* near-interfacial O_i defect in the SiO₂-on-4H-SiC(112̄0) structure, 1.7 Å into the 4H-SiC from interface 2, bonded to 3 Si at charge +2, bonded to 1 C + 1 Si at charge -2: TASK (remark: one site in one model; includes a wider rearrangement of the stack; the same calculation in HSE06 missed its lab check) transition level above valence band of 4H-SiC (0/-2) 2.64 eV